Simulation summary

Compound & Space group & Method & Remark & Result \\
\hline
ordered Zn$_{0.25}$Cd$_{0.75}$Se$_{0.25}$Te$_{0.75}$ & R3m & SevenNet-0 (machine-learned potential) & - & frequency of the lowest Γ-point optical mode (negative values denote imaginary frequencies) 23.98 cm⁻¹ \\
BaAgI2Br & C2 & PBEsol & - & frequency of the lowest Γ-point optical mode (negative values denote imaginary frequencies) 23.67 cm⁻¹; direction-averaged optical dielectric constant 4.474; n$_∞$ (orientational average) 2.115 \\
Pb$_4$Se$_2$SnTe$_3$ & R3m & PBEsol & - & frequency of the lowest Γ-point optical mode (negative values denote imaginary frequencies) 31.98 cm⁻¹ \\
FeMn$_2$Pb & F$\bar{4}$3m & r²SCAN & not the ground state; doubtful & frequency of the lowest Γ-point optical mode (negative values denote imaginary frequencies) -209.8 cm⁻¹ \\
Al$_5$Ru & Pmmm & optPBE-vdW & - & frequency of the lowest Γ-point optical mode (negative values denote imaginary frequencies) 125.2 cm⁻¹ \\
Rb5NaO2Te & P4/mmm & HSE06 & - & frequency of the lowest Γ-point optical mode (negative values denote imaginary frequencies) 44.62 cm⁻¹ \\
ordered Cs$_{1.5}$Rb$_{0.5}$S & P$\bar{4}$m2 & PBEsol & - & frequency of the lowest Γ-point optical mode (negative values denote imaginary frequencies) 37.96 cm⁻¹; direction-averaged optical dielectric constant 3.560; n$_∞$ (orientational average) 1.887; birefringence Δn (n$_e$ − n$_o$) 0.000 \\
Ge$_3$Ti & I4/mmm & PBEsol & - & frequency of the lowest Γ-point optical mode (negative values denote imaginary frequencies) 46.52 cm⁻¹ \\